First-principles data

Q: What does HSE06 on r2SCAN geometries give for a Ga atom (bonded to 4 O; 3.90 Å from the defect) at an O vacancy holding one H (charge -1; as H on metal; the missing O was bonded to 1 In and 2 Zn; nearest metals In at 1.7 Å, Zn at 1.8 Å, Zn at 1.9 Å, Zn at 2.5 Å and Zn at 3.2 Å) in low-density amorphous InGaZnO4 (5.24 g/cm³) (remark: such values missed their lab check; a learned potential made the glass; metals trap two of the electrons, and in HSE06 such forms are almost never as stable as charge +1; the sign means little, as η is near 1)?
A: The C_Q(⁷¹Ga) is 15.8 MHz.